Pb3La5Sb (space group No. 193) by HSE03 -> DOS near EF (about ±0.4 eV) 0.592 states/eV per atom
NiPtIr2La6 (space group No. 146), neutral Ir vacancy (V(Ir)) (next to 6 La and 1 Ni), 30-site supercell, all Δμ = 0 relative to the elemental phases by optPBE-vdW (remark: doubtful: it includes the strain energy of another functional's geometry) -> formation energy 2.02 eV